KLiRuF6 [P312, #149] by r²SCAN -> electron density of states mass 30 m_e, effective density of conduction states at 300 K 4.2e+21 per cm³, distance to the next conduction band of its spin 0.00 eV, distance to the conduction bottom of the other spin 1.80 eV, hole mass 49 m_e, hole density of states mass 21 m_e
Na4Ga3Ge3O12Br [P-43n, #218] by r²SCAN -> electron density of states mass 0.44 m_e, effective density of conduction states at 300 K 7.4e+18 per cm³, distance to the next conduction band 1.76 eV, hole mass 48 m_e, hole density of states mass 30 m_e, effective density of valence states at 300 K 4.1e+21 per cm³
La3Ge6N11 [P4bm] by r²SCAN -> electron density of states mass 1.9 m_e, effective density of conduction states at 300 K 6.4e+19 per cm³, distance to the next conduction band 0.01 eV, hole mass 2.5 m_e, hole density of states mass 2.3 m_e, effective density of valence states at 300 K 8.8e+19 per cm³
C26H48N2O4 [P-1, #2] by r²SCAN+rVV10 -> electron density of states mass 7.8 m_e, effective density of conduction states at 300 K 5.5e+20 per cm³, distance to the next conduction band 1.00 eV, hole mass 33 m_e, hole density of states mass 14 m_e, effective density of valence states at 300 K 1.3e+21 per cm³
Cu3P4S3I3 [Pnma] by r²SCAN+rVV10 -> electron density of states mass 3.9 m_e, effective density of conduction states at 300 K 1.9e+20 per cm³, distance to the next conduction band 0.00 eV, hole mass 1.2 m_e, hole density of states mass 1.1 m_e, effective density of valence states at 300 K 3e+19 per cm³
Na3Tm2BiTe6 [C2/m, #12] by r²SCAN+rVV10 -> electron density of states mass 1.4 m_e, effective density of conduction states at 300 K 4.1e+19 per cm³, distance to the next conduction band 0.04 eV, hole mass 1.3 m_e, hole density of states mass 2.2 m_e, effective density of valence states at 300 K 8e+19 per cm³
Li4MnSn2Se7 [Cc] by r²SCAN+rVV10 -> electron density of states mass 0.61 m_e, effective density of conduction states at 300 K 1.2e+19 per cm³, distance to the next conduction band of its spin 0.19 eV, hole mass 2.8 m_e, hole density of states mass 3.0 m_e, effective density of valence states at 300 K 1.3e+20 per cm³
SrNiF4 [P21/c, #14] by r²SCAN+U -> electron density of states mass 16 m_e, effective density of conduction states at 300 K 1.6e+21 per cm³, distance to the next conduction band of its spin 0.00 eV, hole mass 16 m_e, hole density of states mass 20 m_e, effective density of valence states at 300 K 2.3e+21 per cm³
PaHCl6 [P-1, #2] by r²SCAN+rVV10 -> electron density of states mass 42 m_e, effective density of conduction states at 300 K 6.9e+21 per cm³, distance to the next conduction band 0.11 eV, hole mass 3.9 m_e, hole density of states mass 7.2 m_e, effective density of valence states at 300 K 4.8e+20 per cm³
K4IrO5 [I4] by r²SCAN -> electron density of states mass 3.4 m_e, effective density of conduction states at 300 K 1.6e+20 per cm³, distance to the next conduction band of its spin 0.14 eV, hole mass 27 m_e, hole density of states mass 20 m_e, effective density of valence states at 300 K 2.2e+21 per cm³
C19H31ClN2O [P1, #1] by r²SCAN+rVV10 -> electron density of states mass 9.5 m_e, effective density of conduction states at 300 K 7.4e+20 per cm³, distance to the next conduction band 0.11 eV, hole mass 24 m_e, hole density of states mass 11 m_e, effective density of valence states at 300 K 8.9e+20 per cm³
Pb2Mn3(HPO4)2(PO4)2 [P21/c, #14] by r²SCAN+U -> electron density of states mass 2.4 m_e, effective density of conduction states at 300 K 9.4e+19 per cm³, distance to the next conduction band of its spin 0.02 eV, hole mass 26 m_e, hole density of states mass 11 m_e, effective density of valence states at 300 K 9.3e+20 per cm³